crystal & symmetry & method & G$_{Hill}$ [GPa] & E$_{Hill}$ [GPa] & elastic tensor component C$_{11}$ [GPa] & elastic tensor component C$_{12}$ [GPa] & elastic tensor component C$_{13}$ [GPa] & elastic tensor component C$_{33}$ [GPa] \\
\hline
SiGe & #164 & PET-MAD-S 1.6 (machine-learned potential) & 49.93 & 123.2 & 148.6 & 49.77 & 30.27 & 174.6 \\